Crystal  Space group  Functional  Result
La2CuFeO6 (lanthanum copper iron oxide)  P21/c, No. 14  r2SCAN+U  effective mass of holes at 2° to the a-axis 0.43 m_e; hole mass along the b-axis 0.48 m_e; mh* (2° from c*) 2.9 m_e
Cs2RbScBr6 (cesium rubidium scandium bromide)  Pmmn, No. 59  r2SCAN+rVV10  hole mass along the a-axis 1.3 m_e; mh* along c 6.3 m_e; hole mass along the b-axis 6.9 m_e
CaP2N4  Cc, No. 9  r²SCAN  effective hole mass along a direction tilted 11° from the normal to the b–c plane 0.53 m_e; hole mass along the b-axis 4.2 m_e; effective mass of holes at 11° to the c-axis 7.6 m_e
Rb-microcline (AlRbSi3O8)  -  r²SCAN  hole effective mass at 7° from [111] 3.4 m_e; hole effective mass at 10° from [1−1−1] 14 m_e
Rb2CuMnSe4 (rubidium copper manganese selenide)  Fddd, No. 70  r2SCAN+rVV10  hole mass along the a-axis 0.62 m_e; hole mass along the b-axis 3.3 m_e; mh* along c 21 m_e
C9H7N7  Pc  r2SCAN+rVV10  hole mass along the a-axis 6.2 m_e; hole effective mass perpendicular to the ab plane 17 m_e
CaBePH  P3m1  r²SCAN  mh (∥ ab) 0.44 m_e; mh* along c 0.55 m_e
ScLuCCl2  P3m1, No. 156  r2SCAN+rVV10  mh (∥ ab) 1.5 m_e; mh* along c 45 m_e
RbDy2CuS4 (rubidium dysprosium copper sulfide)  Cmcm, No. 63  r²SCAN  hole mass along the a-axis 0.49 m_e; mh* along c 1.6 m_e; hole mass along the b-axis 5.1 m_e
KLiZnH4  P63  r²SCAN  mh (∥ ab) 3.9 m_e; mh* along c 1.5 m_e
Mg6Se5S  C2/m, No. 12  r²SCAN  effective hole mass along a direction tilted 4° from the normal to the b–c plane 0.68 m_e; hole mass along the b-axis 0.95 m_e; effective mass of holes at 4° to the c-axis 1.2 m_e
C27H26O5S  P1  r2SCAN+rVV10  hole mass along the a-axis 0.97 m_e
Mg2CoNb2O8 (magnesium cobalt niobium oxide)  C2/c, No. 15  r2SCAN+U  hole mass along the b-axis 4.6 m_e; effective mass of holes at 3° to the c-axis 5.6 m_e
Li4MnCr3P4O16  Pm, No. 6  r2SCAN+U  hole mass along the b-axis 1.2 m_e; hole mass along the a-axis 29 m_e
TlBe2WF8 (thallium beryllium tungsten fluoride)  R-3, No. 148  r2SCAN+U  mh (∥ ab) 8.7 m_e
Pr2OCl3  C2/m, No. 12  r2SCAN+rVV10  mh* along c 16 m_e; hole mass along the b-axis 40 m_e